Simulation summary

[DFT-PBEsol] La2Rh3Zn(10-10) [P6_3/mmc, No. 194], 9.6 Å film: theoretical band gap = 0.00 eV
[hybrid DFT (HSE06)] Ga3NAsSb [Imm2], (010) surface, 9.8 Å film: electron work function = 3.84 eV
[DFT-PBEsol] Pd2In3 [P-3m1, No. 164], Hf_Pd defect, 1 in 12 (remark: doubtful): energy of substitution = 2.02 eV
[DFT (r2SCAN)] RhPdZnGa(110) [F-43m, No. 216], 17.0 Å film: surface formation energy = 1.36 J m⁻²
[hybrid DFT (HSE06)] BaGa3(10-11) [P6_3/mmc, No. 194], 3.6 Å film (remark: doubtful: it includes the strain energy of another functional's geometry): surface formation energy = 0.52 J m⁻²
[DFT (r2SCAN)] IrRh4 [R-3m, No. 166], Pd_Rh defect (next to 3 Ir and 9 Rh), 1 in 28: N(E) within ~0.4 eV of EF = 1.247 states/eV per atom
[r²SCAN+rVV10] Hf4InSn [P4/mcc, No. 124], Nb_Hf defect, 1 in 16 (remark: doubtful: it includes the strain energy of another functional's geometry): energy of substitution = 0.36 eV
[GW (G₀W₀@r²SCAN)] SrSnS2 [Pmn2_1, No. 31]: theoretical band gap = 0.98 eV